Calculations on BaZnCd$_{6}$ (P4/mmm) (biaxial ε$_{∥}$ = +1%, (110) plane) with r²SCAN yield a density of states within about 0.2 eV of the Fermi level of 0.457 states/eV per atom, an energy relative to the unstrained cell of 0.841 meV/atom and a mean in-plane stress, positive in tension of 0.555 GPa.
With r²SCAN, we obtain for Mo$_{2}$GaC MAX phase (+1.5% uniaxial strain parallel to [11$\bar{2}$0]) a lattice constant c of 12.96 Å, a density of 8.503 g/cm³, a mean distance to the nearest neighbour of 2.269 Å, a shortest distance from Ga to its first shell of neighbours of 2.744 Å, a longest distance from Ga to its first shell of neighbours of 3.109 Å and a mean transverse strain of -0.426 %. Experiment gives unstrained Mo2GaC (Cr2AlC type, P63/mmc) c = 13.18 Å. Experiment gives unstrained Mo2GaC (P63/mmc) a density of 8.79 g/cm³ (theoretical density from lattice parameters).
Calculations on PtSeTe (C2/m) with r2SCAN+rVV10 yield an energy of formation of -0.40 eV/atom.
With SOGGA, we obtain for PdNi$_{5}$ (C2/m) (spin-unpolarized) a density of states within about 0.4 eV of the Fermi level of 2.327 states/eV per atom.
Calculations on Zr$_{4}$PbSiN$_{2}$ (P2/m) with r²SCAN (remark: without LO-TO splitting) yield a top optical phonon of 536 cm-1.
Calculations on ordered Sr$_{0.25}$Ca$_{0.75}$Ni (P3m1) with PET-OMat-S (machine-learned potential) yield a bulk modulus of 31 GPa.
With DD-r2SCANH, we obtain for ordered BeSiSb$_{0.5}$As$_{1.5}$ (C2) a calculated band gap of 1.42 eV.
With GGA-PBEsol, we obtain for NbCoSi (F$\bar{4}$3m) a density of 6.915 g/cm³, a mean distance to the nearest neighbour of 2.412 Å, a lattice constant a of 5.570 Å and a mean distance from the Nb site to its 4 nearest neighbours of 2.412 Å.
Calculations on In$_{3}$S$_{4}$ (Fd$\bar{3}$m) (biaxial ε$_{∥}$ = -1%, (001) plane) with r²SCAN yield a density of 4.676 g/cm³, a mean distance to the nearest neighbour of 2.581 Å, a shortest distance from S to its first shell of neighbours of 2.549 Å, a longest distance from S to its first shell of neighbours of 2.687 Å and a strain normal to the (001) plane of 1.477 %.
Calculations on Zn$_{2}$Pd$_{6}$B (Fm$\bar{3}$m) (cell parameters taken from Mg$_{2}$Pd$_{6}$B) with WC yield a calculated band gap of 0.00 eV.
Calculations on Ta2WFe (P4/mmm) (spins alternating (001) planes) with GGA-PBEsol yield a lattice constant a of 3.142 Å, a lattice constant c of 6.196 Å, a density of 16.34 g/cm³ and a mean distance to the nearest neighbour of 2.693 Å.
With PBEsol0, we obtain for ordered Cd$_{0.5}$Zn$_{0.5}$Se$_{0.25}$Te$_{0.75}$ (P$\bar{4}$m2) a calculated smallest direct gap of 2.194 eV and a median energy of the optical transitions of 5.881 eV.